Computed values

W2MoS6 (space group P-6m2) / r²SCAN+rVV10 / distance to the next valence band 0.08 eV
tetragonal GaPtY₂ (space group P4/mmm, #123) / DFT-r2SCAN / states at the Fermi level per eV per atom of its element (Y 4d) 0.44 / states at the Fermi level per eV per atom of its element (Pt 5d) 0.20 / states at the Fermi level per eV per atom of its element (Ga 4s) 0.041 / states at the Fermi level per eV per atom of its element (Ga 4p) 0.36
CeSbOSe2 (space group P21/m) / DFT-HSE06 / sizes of the largest moments within atomic spheres (Ce) 0.93 μB
hexagonal SnCo₃Sc₂ (space group P6₃/mmc, #194) / DFT-r2SCAN / log moment slope with log volume 1.04 / hydrostatic bulk modulus 118 GPa
tetragonal Al₂PtLaSi (space group I4mm, #107) / DFT-r2SCAN / computed band gap 0.00 eV
hexagonal Ga₂InNi₃ (space group P6/mmm, #191) / DFT-r2SCAN / states at the Fermi level 0.45 per eV per atom
CaLa2YSb4 (space group P2/m) / r²SCAN+rVV10 / mean interband ε2 from 800 to 2500 nm 14
tetragonal Ni₄TmP₂ (space group P4₂/mnm, #136) / DFT-r2SCAN / states at the Fermi level per eV per atom of its element (Tm 5d) 0.50 / states at the Fermi level per eV per atom of its element (Ni 3d) 0.81 / states at the Fermi level per eV per atom of its element (P 3p) 0.38